We ran PET-OMAD-S (machine-learned potential) on the (010) surface of PtPdSi2 (space group Pmc21) (6.1 Å film) and found that its surface energy is 2.12 J/m².